ZnAl$_2$O$_4$ (001)–Ag (111) interface by r2SCAN+rVV10 → film–substrate separation 2.57 Å
V(110) on Mg-ended KMgF3(001) (cubic perovskite structure) by r2SCAN+rVV10 → film–substrate separation 2.35 Å
CaF$_2$ (111)–Sc (0001) interface by r2SCAN+rVV10 → film–substrate separation 2.04 Å
Cu(001) on ZrO2(101) (tetragonal zirconia structure) by r2SCAN+rVV10 → film–substrate separation 1.75 Å